First-principles data

1. monoclinic Mg₂MnPd₃ [C2/m, monoclinic]: r2SCAN density of states at the Fermi level 0.31 per eV per atom
2. orthorhombic BaMg₂Se₃ [Immm, orthorhombic]: r2SCAN+rVV10 modulus of rigidity (G) 27.9 GPa, elastic modulus 70.6 GPa, Poisson's ratio ν 0.27, ρ 4.48 g/cm3, incompressibility K 50.2 GPa, A^U 0.25
3. HfPdPt6 [P4/mmm]: r2SCAN hafnium 5d density of states at the Fermi energy per eV per hafnium atom 0.16, palladium 4d density of states at the Fermi energy per eV per palladium atom 0.59, platinum 5d density of states at the Fermi energy per eV per platinum atom 0.94
4. tetragonal Ta₄GeP [P4/mcc, tetragonal]: r2SCAN heat of formation -0.52 eV/atom
5. CaRh6Se8 [R-3]: r2SCAN nearest-neighbour Rh–Se distance 2.42 Å, nearest-neighbour Ca–Se distance 2.85 Å
6. hexagonal PtTe₂ [P6₃mc, hexagonal]: r2SCAN+rVV10 5d-projected electron count per Pt site in the occupied bands 8.7, occupied Pt 5d band center relative to the Fermi level -4.47 eV, 5s-projected electron count per Te site in the occupied bands 1.9, occupied Te 5s band center relative to the Fermi level -12.07 eV, 5p-projected electron count per Te site in the occupied bands 4.1, occupied Te 5p band center relative to the Fermi level -3.83 eV
7. rhombohedral Mn₆VO₁₂ [R3̄, rhombohedral]: r2SCAN+U plasma energy 0.96 eV, square root of the mean-square Fermi velocity 1.06 ×10⁵ m/s, ρ·λ 63.0 ×10⁻¹⁶ Ω m², lowest Drude plasma frequency 0.95 eV, Drude plasma energy (maximum over directions) 0.96 eV, resistivity scaling figure of merit ρλ for the best axis 62.7 ×10⁻¹⁶ Ω m²
8. monoclinic Rb₃Pa₂UN₆ [C2/m, monoclinic]: r2SCAN effective mass of holes at an angle of 7° to [101] 18 m_e
9. trigonal Ti₃TeI₄Br₃ [P3m1, trigonal]: r2SCAN+U+rVV10 density of states effective mass for electrons 5.3 m_e, conduction band effective density of states Nc at room temperature 3.1e+20 cm^-3, spacing of the two lowest conduction bands in the spin channel of the CBM 0.02 eV, mh* 3.0 m_e, effective hole mass for density of states calculations 4.2 m_e, hole effective density of states (Nv) at room temperature 2.2e+20 cm^-3
10. VMo2C2 [R-3m]: r2SCAN C11 521 GPa, C12 149 GPa, C13 206 GPa, C33 475 GPa, C44 86.3 GPa, C14 -20.5 GPa
11. ScMg14Ag [P4/mmm]: r2SCAN volume-normalized absorption cross section of a small nanosphere in water (400–700 nm) 8.5 μm²/μm³, volume-normalized absorption cross section of a small nanosphere in water (700–1350 nm) 2.0 μm²/μm³
12. tetragonal TaMn₂Ni₉ [P4/mmm, tetragonal]: r2SCAN (ρλ)_max (worst transport axis) 28.2 ×10⁻¹⁶ Ω m², degree of spin polarization of the current 25 %
13. monoclinic Mo₂Ga₄Al₃ [C2/m, monoclinic]: r2SCAN avg. Bader vol. (Mo) 20.5 Å³, avg. Bader vol. (Ga) 16.0 Å³, avg. Bader vol. (Al) 9.8 Å³
14. orthorhombic HoCoGa [Pnma, orthorhombic]: r2SCAN 5d-projected electron count per Ho site in the occupied bands 2.2, occupied Ho 5d band center relative to the Fermi level -2.26 eV, 3d-projected electron count per Co site in the occupied bands 7.8, occupied Co 3d band center relative to the Fermi level -1.93 eV, 4s-projected electron count per Ga site in the occupied bands 1.2, occupied Ga 4s band center relative to the Fermi level -6.76 eV
15. monoclinic ordered Cs₀.₅Rb₁.₅CuAs [Pm, monoclinic]: r2SCAN+rVV10 energy above the ground-state hull 5 meV per atom, cohesive energy per atom 2.63 eV/atom, ρ 4.45 g/cm3
16. triclinic KMnFe₂Br₈ [P1, triclinic]: r2SCAN+U+rVV10 effective mass of holes at an angle of 2° to [11̄0] 3.5 m_e, effective mass of holes at an angle of 11° to [110] 16 m_e, hole effective mass at 11° from the normal to the ab plane 26 m_e
17. monoclinic GdGaGe₂O₇ [P2₁/c, monoclinic]: r2SCAN Ga quadrupolar coupling constant CQ (absolute value) 20.8 MHz, highest NQR transition frequency for Ga 11.8 MHz
18. orthorhombic SrIrO₄ [Cmc2₁, orthorhombic]: HSE06 theoretical minimum vertical gap between the valence and conduction bands 1.65 eV
19. La2YPd2 [P4/mbm]: r2SCAN spectral width of the indefinite-permittivity range 0.00 eV, ⟨ε2^inter⟩ (800–2500 nm) 42
20. rhombohedral Ba₉Sc₂Si₆O₂₄ [R3̄, rhombohedral]: r2SCAN bulk modulus 90 GPa
21. tetragonal Bi₂ScO₄F [P4/mmm, tetragonal]: r2SCAN density of states effective mass for electrons 0.28 m_e, conduction band effective density of states Nc at room temperature 3.7e+18 cm^-3, ΔE to next CB 2.45 eV, mh* 0.98 m_e, effective hole mass for density of states calculations 4.0 m_e, hole effective density of states (Nv) at room temperature 2e+20 cm^-3
22. CsKPaCl6 [P-31c]: r2SCAN+rVV10 electron effective mass along the c axis 45 m_e
23. rhombohedral Mg₂Co₃Sb [R3̄m, rhombohedral], 121Sb Mössbauer spectrum: r2SCAN chemical isomer shift of antimony with respect to InSb 2.53 mm/s, Sb quadrupole coupling constant 4.29 mm/s, Vzz at the Sb nucleus -9.78 ×10²¹ V/m², EFG asymmetry parameter η at the Sb site 0.00
24. monoclinic ordered NBr₀.₅Cl₀.₅ [C2/c, monoclinic]: r2SCAN+rVV10 volume per atom 25.6 Å3/atom
25. trigonal Ba₃Cu₂Zn₂As₄ [P3̄m1, trigonal]: r2SCAN+rVV10 mean Bader effective charge QB of Ba 1.29 e, mean Bader effective charge QB of Cu -0.08 e, mean Bader effective charge QB of Zn 0.54 e, mean Bader effective charge QB of As -1.20 e
26. monoclinic Cs₂ZnO₂ [P2₁/c, monoclinic]: r2SCAN pressure derivative of the band gap 122 meV/GPa, theoretical hydrostatic deformation potential of the gap (dE_g/dlnV) -3.73 eV, theoretical direct band gap deformation potential ∂Eg,dir/∂ln V -3.74 eV, incompressibility K 30.5 GPa
27. rhombohedral NaLi₂SbCl₆ [R3, rhombohedral]: r2SCAN avg. Bader vol. (Na) 9.6 Å³, avg. Bader vol. (Li) 3.8 Å³, avg. Bader vol. (Sb) 19.4 Å³, avg. Bader vol. (Cl) 32.5 Å³
28. rhombohedral Rb₃Pu₃SnTe₈ [R3̄m, rhombohedral]: r2SCAN+rVV10 degree of spin polarization of the current -45 %
29. trigonal Fe₂Co₃Ga [P3̄m1, trigonal]: r2SCAN saturation magnetisation μ_0M_s 1.70 T, electron spin polarisation at εF 68 %
30. CdPd2PtO6 [Cmmm]: r2SCAN real dielectric function ε1(633 nm) 5.4, imaginary part of the dielectric function at 633 nm 17
31. triclinic La₂FePtO₆ [P1̄, triclinic]: r2SCAN+U shifted to the HSE06 gap principal refractive index at 589 nm (39° from a) 2.59, n (λ = 589 nm, E at 50° to c) 2.73, principal refractive index at 589 nm (38° from b) 2.82
32. orthorhombic MnTaO₅ [Pnma, orthorhombic]: r2SCAN+U magnetization M 0.00 μB/atom